Calculated properties

compound  symmetry  case  functional  remark  work function [eV]  measured
CaFeNiSi₂(100) slab  I4̄m2  5.8 Å thin film  PBEsol  -  4.00  -
SeTaTe  P3m1  atomically thin sheet, 2 monolayers  r2SCAN+D3(BJ)  doubtful  4.81  -
BaIn₃Sr₂  -  (101)-oriented slab, film thickness ~8 Å, {310}-oriented with respect to the parent cubic axes  PBEsol  doubtful  2.99  -
RhV(100) slab  Cmmm  8.6 Å thin film  HISS  -  4.58  -
AgAuHf(100) slab  P4/nmm  8.6 Å thin film  TM  -  3.79  -
NiSi2  Fm-3m  (311) surface, 4.9 Å film  HSE06  -  4.84  NiSi2 (Fm-3m): work function 5.03 eV
CoPdSi(100) slab  P4/nmm  10.5 Å thin film  r2SCAN  -  4.63  -
Au4Ag3Al  P4/mmm  (110) surface, 8.4 Å film  HSE06  doubtful  4.45  -
In₄SSe₃  -  V_In[0] (site 3 of 8) in a sheet, 32-atom host supercell  PBEsol+D3  doubtful  5.53  -
Cu₂Ga₂MgSc(112̄0) slab  P3̄m1  6.4 Å thin film  HISS+SOC  -  4.42  -
neptunium tetrachloride (NpCl₄)  I4₁/amd  (110) facet, 8.7 Å thin film  PBEsol  doubtful  6.30  -
TiBi2  I4/mcm  (101) surface, 11.2 Å film  PBEsol  -  4.07  -
CrV₅(100) slab  Cmmm  8.3 Å thin film  PBEsol  -  4.86  -
Al₅CoCuPt(110) slab  P4mm  8.0 Å thin film  HSE06  doubtful  4.72  -
WMo6  I4/mmm  (001) surface, 11.0 Å film  HISS  -  3.59  -
Mo2Se3Te  -  I substituting for Se (site 2 of 3) in a sheet, 1 in 18  MS-PBEl  doubtful  4.11  -